First-principles data

aqueous cleavage of the Ge-O bond of GeH(GeH3)2-OH (a cluster model of germanium) by F⁻, 3 additional explicit water molecules, 1 M etchant, associative mechanism
functional: ωB97M-V/SMD//B3LYP-D4
remark: this method missed its lab check
electronic energy ΔE of the addition intermediate referenced to the free reactants: -22.3 kJ/mol
electronic energy of the second transition state (Ge–O bond breaking with 2 hydrogen transfers) with respect to the isolated reactants: 28.2 kJ/mol
electronic energy of the product complex relative to the isolated reactants: 15.0 kJ/mol